{"compound": "InGaZnO4 in the amorphous phase", "system": "In atom (bonded to 5 O; 2.57 Å from the defect) at interstitial H (charge +1; as a hydroxyl; nearest metals In at 2.6 Å, Ga at 2.7 Å, Zn at 2.7 Å, Zn at 2.8 Å and Ga at 3.0 Å)", "method": "LAK on r2SCAN geometries", "remark": "such values missed their lab check, which had only other elements; a learned potential made the glass", "¹¹⁵In quadrupolar coupling constant C_Q [MHz]": -234}